We ran r2SCAN+D3(BJ) on tetragonal ordered Mg2.5Cd0.5Zn2Sn in I4/mmm (+2.4% biaxial strain in the (001) plane) and found that its density of states within about 0.4 eV of the Fermi level is 0.329 states/eV per atom, its energy relative to the unstrained cell is 4.853 meV/atom and its mean in-plane stress, positive in tension is 1.943 GPa.

When orthorhombic Ti3Fe3Ir3In2Ga in Imm2 is calculated with GGA-PBEsol, the density of states within about 0.4 eV of the Fermi level is 0.439 states/eV per atom, the shear modulus (Hill average) is 98.48 GPa, the Young's modulus (Hill average) is 256.9 GPa, the highest zone-centre vibration of the computed cell is 284.6 cm⁻¹, the energy of mixing from TiFeIrGa and TiFeIrIn in the F-43m structure is 6.144 meV/atom and the Poisson's ratio (Hill average) is 0.304.

When orthorhombic ZrTiNbGa in Cmm2 is calculated with GGA-PBEsol, the density of states within about 0.4 eV of the Fermi level is 1.057 states/eV per atom and the highest zone-centre vibration of the computed cell is 242.9 cm⁻¹.

When cubic La3SnP4 in Pm-3m is calculated with r²SCAN (remark: doubtful), the density of states within about 0.4 eV of the Fermi level is 0.260 states/eV per atom.